First-principles data

| formula | space group | case | functional | remark | result |
|---|---|---|---|---|---|
| SrIrZnO5 | No. 15 | neutral Ir_Zn, 32-atom supercell | GGA-PBEsol | - | density of states within about 0.4 eV of the Fermi energy 0.578 states/eV per atom; DOS spin polarization near E_F -2.53 %; M_tot per cell 0.592 μ_B; maximum spin magnetic moment on a single atom 0.356 μ_B |
| Au12Cu3Zn | No. 123 | neutral Cu_Au (site 5 of 5), 32-atom supercell | AM05 | - | density of states within about 0.4 eV of the Fermi energy 0.288 states/eV per atom |
| LaTi2AlO6 | No. 26 | neutral V_O (site 3 of 4), 40-atom supercell | DFT-LDA | - | density of states within about 0.4 eV of the Fermi energy 0.491 states/eV per atom |
| V2GaC | No. 194 | - | GGA-PBEsol | - | density of states within about 0.4 eV of the Fermi energy 0.559 states/eV per atom |
| Ca5In | No. 123 | Mg_In, 1 out of 4 | DFT-LDA | - | density of states within about 0.4 eV of the Fermi energy 1.019 states/eV per atom |
| Pd4Pt2CoAl2 | No. 8 | - | SOGGA | - | density of states within about 0.4 eV of the Fermi energy 0.788 states/eV per atom; DOS spin polarization near E_F -50.49 %; maximum spin magnetic moment on a single atom 1.786 μ_B |
| ordered In1.5Ga1.5Se4 | No. 166 | - | GGA-PBEsol | - | density of states within about 0.4 eV of the Fermi energy 0.269 states/eV per atom |
| L10 VIr | No. 123 | Ta_V, 1 out of 16 | r2SCAN+SOC | - | density of states within about 0.4 eV of the Fermi energy 1.002 states/eV per atom |
| YIr3AlB | No. 194 | - | rSCAN | - | density of states within about 0.4 eV of the Fermi energy 0.440 states/eV per atom |
| Ta3Cr5N4 | No. 99 | Mo_Cr (site 5 of 5), doped with 10% molybdenum | r²SCAN | doubtful | density of states within about 0.4 eV of the Fermi energy 0.311 states/eV per atom; DOS spin polarization near E_F -10.58 %; M_tot per cell 3.123 μ_B; maximum spin magnetic moment on a single atom 2.499 μ_B |
| NiGa5 | I4/mcm | Co substituting for Ni, 1 in 4 | GGA-PBEsol | doubtful | density of states within about 0.4 eV of the Fermi energy 0.309 states/eV per atom |
| ordered NbMoS1.5Se2.5 | No. 8 | As_Se (site 1 of 5), 1 out of 15 | HSE06+D3(BJ) | - | density of states within about 0.4 eV of the Fermi energy 0.284 states/eV per atom |